| Compound | System | Functional | Remark | Log10 of the reaction probability per collision from the gas (300 °C, if the layer doesn't block it) |
|---|---|---|---|---|
| Ru(acac)2(CO)2* → Ru(CH3C(O)CHC(CH2)O)(acac)(CO)2* + H* (acac = acetylacetonate) on Ru(0001) with a preadsorbed C2H5 layer of 4.4 per nm² | 1.59 nm² cell, acac: acetylacetonate | harmonic transition-state theory on RPBE//rev-vdW-DF2 | the layer rearranges into a higher form than its reference, and a lower one may exist; the search may have missed a lower arrangement of the layer; any barrier to entering the layer is left out; may be too fast, as any rise to the separated fragments isn't counted | -38.2 |